Calculated properties

With DFT (LDA), we obtain for O8Sc2V3 (space group C2/m) a density of states within about 0.4 eV of the Fermi level of 0.605 states/eV per atom, a spin polarisation near the Fermi level of 43.67 % and a largest spin moment on one atom of 1.406 μB.
With DFT (LDA), we obtain for Ti8C5 (space group R-3m) a density of states within about 0.4 eV of the Fermi level of 0.524 states/eV per atom.
Calculations on AlPd6 (space group R-3) with DFT-PBEsol yield a density of states within about 0.4 eV of the Fermi level of 1.029 states/eV per atom.
With HSE03, we obtain for GaRhZn2 (space group P4/mmm) a density of states within about 0.4 eV of the Fermi level of 0.325 states/eV per atom.
With DFT-r2SCAN, we obtain for Nb4CoPtAl6 (space group P-3m1) a density of states within about 0.4 eV of the Fermi level of 0.544 states/eV per atom and an energy of mixing from Nb2CoAl3 and Nb2PtAl3 in the P63/mmc structure of -1.235 meV/atom.
Calculations on calcium-site strontium in Ca2RuZn3 (space group R-3m) (1 in 8) with DFT-PBEsol yield a density of states within about 0.4 eV of the Fermi level of 0.521 states/eV per atom.
Calculations on a neutral gallium antisite on the indium site in Ga2InTe4 (space group I-4) (35-atom cell) with HSE12s yield a density of states within about 0.4 eV of the Fermi level of 0.449 states/eV per atom.
Calculations on platinum-site manganese in AgAuPtZn (space group P4mm) (1 in 8) with HSE12s yield a density of states within about 0.4 eV of the Fermi level of 0.239 states/eV per atom, a spin polarisation near the Fermi level of -3.42 %, a net spin moment of the cell of 4.66 μB and a largest spin moment on one atom of 4.630 μB.
Calculations on lanthanum-site calcium in La4Sn3 (space group I-43d) (12.5% Ca) with r²SCAN+rVV10+SOC yield a density of states within about 0.4 eV of the Fermi level of 0.615 states/eV per atom.
Calculations on MnTe6Ti2 (space group P-3m1) with rVV10 yield a density of states within about 0.4 eV of the Fermi level of 0.611 states/eV per atom, a spin polarisation near the Fermi level of -5.74 % and a largest spin moment on one atom of 2.997 μB.
With DFT-HSE06, we obtain for platinum-site gallium in NbPt2 (space group Immm) (1 in 18) a density of states within about 0.4 eV of the Fermi level of 0.394 states/eV per atom.
With MS-B86bl, we obtain for Ag2Co3Cu3 (space group P3m1) a density of states within about 0.4 eV of the Fermi level of 0.573 states/eV per atom, a spin polarisation near the Fermi level of -47.07 % and a largest spin moment on one atom of 1.915 μB.
Calculations on orthorhombic CMo2 with BEEF-vdW yield a density of states within about 0.4 eV of the Fermi level of 0.599 states/eV per atom.
With OFR2, we obtain for Cr6LaS8 (space group R-3) a density of states within about 0.4 eV of the Fermi level of 0.451 states/eV per atom.
With DFT-r2SCAN, we obtain for tungsten-site yttrium in δ-NW (1 in 18) (remark: doubtful: the cells may differ in a second way, such as a distortion that only some of them made, so their differences needn't come from the stated change) a density of states within about 0.4 eV of the Fermi level of 0.397 states/eV per atom.
Calculations on a neutral vacancy on the bismuth sublattice (site 2 of 2) in Ba8Bi5Se (space group I-4) (28-atom cell) with DFT-PBEsol yield a density of states within about 0.4 eV of the Fermi level of 0.142 states/eV per atom.
With DFT-HSE06, we obtain for nickel-site platinum in Ni3W (space group Pm-3n) (16.7% Pt) a density of states within about 0.4 eV of the Fermi level of 0.308 states/eV per atom.
With r²SCAN+D3(BJ)+SOC, we obtain for a neutral vacancy on the platinum sublattice in Ga2PtZr2 (space group P4/mbm) (30-atom cell) a density of states within about 0.4 eV of the Fermi level of 0.454 states/eV per atom.
Calculations on GaIr3Y2 (space group R-3m) with DFT-HSE06 yield a density of states within about 0.4 eV of the Fermi level of 0.460 states/eV per atom.
Calculations on AlMn8Ti3 (space group P3m1) with optB88-vdW yield a density of states within about 0.4 eV of the Fermi level of 1.182 states/eV per atom.
With BEEF-vdW, we obtain for a neutral Pd vacancy (next to 3 Au and 9 Pd) in ZrPd6Au2 (space group C2/m) (36-atom cell) a density of states within about 0.4 eV of the Fermi level of 0.546 states/eV per atom.
Calculations on AuNiPd2 (space group P4/mmm) with DFT-r2SCAN yield a density of states within about 0.4 eV of the Fermi level of 0.759 states/eV per atom, a spin polarisation near the Fermi level of -63.84 % and a largest spin moment on one atom of 1.105 μB.
With MS-B86bl, we obtain for Ta (space group Pm-3n) (remark: doubtful: the average over energy may be far from the value at the Fermi level itself, and can even change the other way) a density of states within about 0.4 eV of the Fermi level of 1.074 states/eV per atom.
Calculations on AgGe2Hf (space group P4/nmm) with r²SCAN+D3(BJ)-ATM yield a density of states within about 0.4 eV of the Fermi level of 0.366 states/eV per atom.